DFT results

compound	case	theory	remark	A_iso(¹⁷⁷Hf) [MHz]	dipolar ¹⁷⁷Hf hyperfine coupling constant T (A∥ = a_iso + 2T) [MHz]
baddeleyite-type hafnium(IV) oxide	complex formed by a C substitutional on O and a Ba substitutional on Hf, charge +1, spin 1/2, on the O site with 3 Hf at a mean 2.08 Å, about C1 symmetry, nucleus: Hf with 7 O at 2.01 to 2.25 Å, 3.15 Å from the atom with the most spin	PBEsol on HSE06 geometries	this charge is never the stable one; the isotropic part lacks core polarization	36.8	2.47